Simulation summary

crystal, space group, system, functional, net moment [μB per atom], expt.
FeCo, Imma, -, DFT-PBEsol, 2.20, "FeCo (ordered CsCl type, Pm-3m): saturation moment per atom 2.5 μB (298 K, atomically ordered, approximate value)"
Mn2GaB, Pmn21, -, DFT (LDA), 0.83, -
CFTS (Cu2FeSnS4), Fmm2, (001) in-plane biaxial strain of -1.5%, DFT-PBE, 0.00, -
Mn3ZnC, Pm-3m, -, LAK, 1.83, "saturation moment per atom 0.948 μB (perovskite, ferromagnetic, per Mn atom)"
EuGa2Al2O7, C2/c, -, PBE+U, 0.58, -
iron palladium (FePd), R-3m, -, DFT-PBE, 1.59, "FePd (disordered fcc, Fm-3m): saturation moment per atom 1.5 μB (298 K, atomically disordered)"
Ti2CrN3, Immm, "+1.5% shear, axes [100] and [010]", DFT-PBE, 0.33, -
Mn2GaAlGe2, P4mm, (110) in-plane biaxial strain of -1.6%, DFT (LDA), 0.51, -
Nb3VO8, Cmmm, -, DFT (LDA), 0.19, -
VSn2S6, P-3m1, under 3 GPa pressure, DFT-HSE06, 0.11, -
TaCrN2, P-6, -, DFT-PBEsol, 0.30, -
Li2VF6, P42/mnm, -, DFT-PBEsol, 0.11, -
Ba4FeNiO8, Pc, -, r2SCAN+rVV10, 0.43, -
Mn3S2Te, P3m1, in the Cd3S2Te lattice, DFT-PBE, 2.49, -
NiO, -, sheet, DFT-PBEsol, 0.53, -
MoCrTe6, Fm-3m, -, DFT (LDA), 0.26, -
AuMnSi, F-43m, -, DFT-PBEsol, 1.33, -
RuIrCo, P3m1, +2% uniaxial strain along [11-20], AM05, 0.00, -
K2MnV2O7, P-421m, -, PBE+U, 0.42, -
Fe4CoPt2Ni, Cm, (001) in-plane biaxial strain of -2.25%, DFT-PBEsol, 1.68, -
TaCr3O8, Pc, -, DFT-r2SCAN, 0.58, -
RhCo, P-3m1, -, DFT-PBEsol, 0.00, -
V2TlO5, Pmn21, -, DFT-r2SCAN, 0.12, -
MnCl2, C2/m, -, rVV10, 0.00, -
SrMgNi4O8, I-4m2, magnetic moments reversed on every other (110) plane, DFT-PBEsol, 0.00, -
CoNiSi2, Pmm2, uniaxially strained by -0.5% along [001], DFT-PBEsol, 0.07, -
CuFeSeTe, Pmm2, -, LDA (VWN), 0.00, -
HfCo5NiGe6, Cmm2, uniaxially strained by +1.5% along [100], DFT-PBEsol, 0.04, -
fluorite PrO2, -, -, HSE03, 0.33, -
Nd2BiO2, I4/mmm, +2% biaxial (001) strain at constant perpendicular cell length, DFT-PBEsol, 1.23, -
Co4GaGe3, R3, "+2% biaxial strain in the (11-20) plane, other dimensions held", DFT (LDA), 0.10, -
Re2Se4Cl5, P1, -, DFT (LDA), 0.09, -